First-principles data

[the Bethe-Salpeter equation (on r2SCAN's bands)] NaLa3ZnO6 in R-3c, #167: lowest singlet exciton binding energy from the Bethe–Salpeter equation = 0.606 eV, first bright exciton energy above S1 = 236 meV, offset above S1 of the lowest singlet exciton that is not optically dark = 96 meV, total oscillator strength f_tot of the first bright exciton = 0.54 per nm³, first bright exciton's oscillator strength in its most strongly absorbed polarisation = 0.8 per nm³, singlet–triplet exchange splitting of the lowest exciton = 19.9 meV
[the Bethe-Salpeter equation (on r2SCAN's bands)] Li3NbSe4 in P-43m: lowest singlet exciton binding energy from the Bethe–Salpeter equation = 1.678 eV, first bright exciton energy above S1 = 286 meV, offset above S1 of the lowest singlet exciton that is not optically dark = 286 meV, total oscillator strength f_tot of the first bright exciton = 0.52 per nm³, first bright exciton's oscillator strength in its most strongly absorbed polarisation = 0.5 per nm³, singlet–triplet exchange splitting of the lowest exciton = 274.3 meV